monoclinic lithium aluminum hydride (Cc, no. 9); r2SCAN meta-GGA; bulk modulus K 5 GPa
orthorhombic SrV₂B₆ (Immm, no. 71); r2SCAN meta-GGA; bulk modulus K 203 GPa
rhombohedral ZrTa₃O₆ (R-3, no. 148); r2SCAN meta-GGA; bulk modulus K 153 GPa
tetragonal Gd₂Rh₂Pd₂P₃ (I-4m2, no. 119); r2SCAN meta-GGA; bulk modulus K 149 GPa
tetragonal CoNiAl₂ (P4/mmm, no. 123), spin-unpolarized; r2SCAN meta-GGA; bulk modulus K 187 GPa
hexagonal TmIr₃B₃ (P6₃/m, no. 176); DFT (PBE); bulk modulus K 155 GPa
orthorhombic VIrPt₂ (Cmcm, no. 63); r2SCAN meta-GGA; bulk modulus K 285 GPa
hexagonal Eu₂BeGe₃ (P6/mmm, no. 191); r2SCAN meta-GGA; bulk modulus K 65 GPa